Computed values

ZrTa₃Nb₄ [P4/mmm, #123], point defect Ti_Zr, 1 out of 4 by HSE06 → density of states within about 0.4 eV of the Fermi energy 1.233 states/eV per atom
Mg₄Rh₂Ag₃ [P-3m1, #164] by r²SCAN+rVV10 → density of states within about 0.4 eV of the Fermi energy 0.292 states/eV per atom
ZrTiSn₂S₈ [P2/m, #10] by optB88-vdW → density of states within about 0.4 eV of the Fermi energy 0.196 states/eV per atom
NbMoSSe₃ [Pmm2, #25], point defect P_S, 1 out of 4 by HSE06+D3(BJ) → density of states within about 0.4 eV of the Fermi energy 0.318 states/eV per atom